Calculated properties

Calculations on a W(110)/a-HfO2/W(110) stack with 6.2 additional O atoms per nm² (interface 2) with hybrid DFT (HSE06) (remark: one small model of the interface; this method failed its lab check) yield an electron injection barrier from the gate Fermi level into the oxide conduction band of 1.34 eV. Calculations on an isolated neutral Cs–Pt atom pair (lowest electronic state found, spin-unrestricted) with scalar-relativistic ωB97M-V (remark: unlike r2SCAN's) yield a number of excess majority-spin electrons at a distance of 0.4 Å of 1. With RPBE, we obtain for N at the Σ13 symmetric tilt grain boundary of fcc Cu with boundary plane (510) and tilt axis [001] (one solute atom per 0.98 nm²) (remark: only its sign in r2SCAN was checked against measurements) a Rice-Wang ΔW_sep per solute, most favorable free-surface site on either side of the fracture (< 0 embrittling) of -0.57 eV. With r2SCAN ΔSCF on r2SCAN+rVV10 geometries, we obtain for a Cl atom (bonded to 3 Rh of the surface) of reacted NbCl5 (split into Cl4Nb (on Rh) and Cl (on Rh)) on bare Rh(111) (coverage 1.01 per nm²) (remark: not checked against measurements; other products may be lower) a Cl 2p3/2 CLS w.r.t. site-averaged Nb-bound Cl in NbCl5(g) (adsorbate-free surface WF added) of -2.12 eV, an initial-state part of the Cl 2p3/2 shift (relative to Cl bonded to Nb in gaseous NbCl5, the mean over its unlike such atoms, after adding the adsorbate-free surface's work function) of 0.67 eV and a final-state (screening) part of the Cl 2p3/2 shift (relative to Cl bonded to Nb in gaseous NbCl5, the mean over its unlike such atoms, after adding the adsorbate-free surface's work function) of -2.79 eV. With RPBE//rev-vdW-DF2, we obtain for the reaction Rh(CH3NC(CH2)NCH3)* → Rh* + CH3NC(CH2)NCH3* on Si-terminated MnP-type RhSi(011) (axes b < a < c) (remark: this method puts whole depositions too far uphill) a ΔrE for separately adsorbed species of 0.72 eV. With HSE06 (partly with r2SCAN force constants) + T-matrix and Boltzmann transport, we obtain for Mg on Si's site in β-Si3N4 in P63/m (charge -2, no free-carrier scattering, 1e20 defects/cm³, averaged over directions) (remark: the same calculation in r2SCAN missed its lab check on dopants that give free carriers; the defect's scattering is probably a little low; this method makes the pure crystal's conductivity far too high) an excess thermal resistivity at 300 K of 4.5 m K/kW. Calculations on an O atom (bonded to 1 In, 1 Ga and 2 Zn; 3.53 Å from the defect) at interstitial H (charge -1; as H on metal; nearest metals Zn at 1.6 Å, Zn at 1.7 Å, Ga at 2.3 Å, Zn at 2.8 Å and In at 3.1 Å) in amorphous In-Ga-Zn-O (In:Ga:Zn = 1:3:6) with DFT (r2SCAN) (remark: not checked against measurements; a learned potential made the glass; usually not the lowest form at this charge; without the cell's charged background, about 0.2 eV higher per unit of positive charge; with the core hole its sign may differ) yield an initial-state O 1s core-level shift (CLS) from the mean O binding energy in the defect-free film of 0.03 eV and an O 1s binding energy shift in the initial-state approximation, relative to the same atom without the defect of -0.18 eV. With HSE06 on r2SCAN geometries, we obtain for the coherent twin boundary on (111) in AlAs in F-43m (a rotation twin, under 3% tensile strain along the plane's normal, counting the work against that constant stress) (remark: not checked against measurements) a fault energy per unit area of 6.8 mJ/m². With DFT (r2SCAN), we obtain for a bismuth substitutional on aluminum in alpha-alumina in R-3c, No. 167 (net charge 0 e) (remark: such values missed their lab check, which had only other elements) an initial-state Al 2p BE shift vs. pristine bulk (one atom at 3.0 Å from the defect center, lower-valued of 2 distinct environments there) of -0.03 eV and an aluminum 2p initial-state chemical shift in binding energy, referenced to the perfect lattice and averaged over the 3 atoms in the higher-valued of 2 distinct sets lying 3.0 Å from the centre of the defect of 0.04 eV. With rev-vdW-DF2//r2SCAN+rVV10, we obtain for the ligand transfer F* + SiCl4 → Cl* + SiFCl3, which hands Cl to a top Zn atom (originally bonded to 5 F) on ZnF2(110) facet (1.65 nm² cell) (remark: r2SCAN+rVV10 missed its lab check on barriers) a forward activation barrier starting from the adsorbed reactant of 0.61 eV, an ETS relative to the separated reactants of 0.00 eV, a reverse activation barrier relative to the adsorbed products of 0.77 eV and an overall barrier including desorption (largest rise from any state to a later one) of 0.61 eV. With PBE0-D3(BJ)//ωB97X-D3(BJ), we obtain for gaseous [GaH3]2 (name: gallium trihydride dimer) (remark: not checked against measurements) an adiabatic ionisation potential (AIP) for forming the cation as weakly bound fragments of 8.88 eV, an adiabatic electron affinity including structural rearrangement of the anion of 0.70 eV and a vertical detachment energy of the rearranged anion of 3.03 eV. Calculations on the point defect Si_Mo in molybdenite (MoS2) in P63/mmc with r2SCAN+rVV10 with HSE06 band edges (remark: such peaks were too low in GaN) yield a peak emission energy Eem for hole capture at charge -2 (if radiative) of 0.79 eV.